Simulation summary

regular C-C bond site near the 4H-SiC/SiO2 interface (polar (0001)/(000-1) faces, model 4), 1.1 Å into the 4H-SiC from interface 1, the Si face, (0001), of 4H-SiC against SiO2 / TASK (remark: one site in one model; a metastable level in HSE06; the defect moves or rebonds away from this site; the same calculation in HSE06 missed its lab check) / transition level above valence band of 4H-SiC (+2/+1): 0.76 eV